Calculated properties

| Formula | System | Theory | Electron binding energy of occupied level 13, numbered downward from the highest with degenerate levels taken together [eV] |
|---|---|---|---|
| gaseous GeH2(NMe2)2 | name: bis(dimethylamino)germane | G0W0@ωB97X-D3(BJ)//ωB97X-D3(BJ) | 20.0 |